First-principles data

Formula & Space group & System & Theory & Remark & Result \\
\hline
tetragonal Rb$_{4}$CaP & P4/nmm & (102)-oriented surface & r2SCAN meta-GGA & - & surface energy γ 0.2 J/m^2 \\
monoclinic Y$_{2}$Mo$_{3}$O$_{12}$ & C2/c & temperature: 300, mass of: Mo, mass: 183.8 & Boltzmann equation in r2SCAN, with Mo's mass set to 183.8 & - & share of κ$_{lat}$ due to interband phonon tunnelling at 300 K (r2SCAN, Boltzmann equation, mass substitution on one element) 43.06 %; Γ$_{4ph}$/Γ$_{total}$ of heat-carrying phonons at 300 K (r2SCAN, BTE, mass of one element changed) 14.4 %; κ-weighted median phonon MFP at 300 K with mass substitution on one element (Boltzmann transport, r2SCAN meta-GGA) 3.4 nm; lattice thermal conductivity along the a axis at 300 K from the Boltzmann transport equation in r2SCAN with the atomic mass of one element changed 1.21 W/m·K; phonon thermal conductivity along the b axis at T = 300 K from r²SCAN Boltzmann transport calculations with the mass of one atomic species modified 1.19 W/m·K; c-axis lattice thermal conductivity at 300 K from the Boltzmann transport equation in r2SCAN with the atomic mass of one element altered 1.05 W/m·K \\
orthorhombic Si$_{2}$O$_{3}$Se & Ima2 & (011)-oriented surface & r2SCAN+rVV10 & - & surface energy γ 1.1 J/m^2 \\
rhombohedral La$_{6}$RhO$_{12}$ & R-3 & - & r2SCAN meta-GGA & the magnetic order is undecided & magnetization M 0.2 μ_B/atom \\